formula  space group  system  theory  surface energy [J/m²]
hexagonal TaSi2 (10-10)  -  -  r2SCAN  2.4
tin hydride (SnH4)  C2/c, monoclinic  (001) slab  r2SCAN+rVV10  0.1